Computed values

monoclinic InSc₃N₄ (space group No. 12), C2/m site ordering, fraction of unlike pairs = 42%
functional: PET-MAD-S 1.6+D3(BJ) (machine-learned potential)
energy relative to the C2/m order with 46% unlike pairs: -6.120 meV/atom

Ga2NP (space group P3m1)
functional: r2SCAN
volume: 15.6 Å³/atom